Simulation summary

PbCdSn2Se4 (P2/m) by BEEF-vdW -> lowest optical phonon at the zone centre (negative if imaginary) -26.46 cm⁻¹
Zn7S4Te3 (R3m) by Stillinger-Weber (force field) -> lowest optical phonon at the zone centre (negative if imaginary) 31.59 cm⁻¹
GaAlNP (P3m1), under an applied pressure of 4.5 GPa by PBEsol -> lowest optical phonon at the zone centre (negative if imaginary) 105.5 cm⁻¹
ordered GaP0.2As0.8 (Imm2) by r2SCAN -> lowest optical phonon at the zone centre (negative if imaginary) 68.73 cm⁻¹, mean lattice thermal conductivity at 300 K 32.71 W/(m K), mean lattice thermal conductivity at 300 K with a single isotope of each element 33.32 W/(m K); vs observed: GaP0.2As0.8 (alloy, F-43m): thermal conductivity = 0.2 W/(cm K) (polycrystal, 273 K, Te-, Se- or Si-doped, n = 2-4e18 cm-3)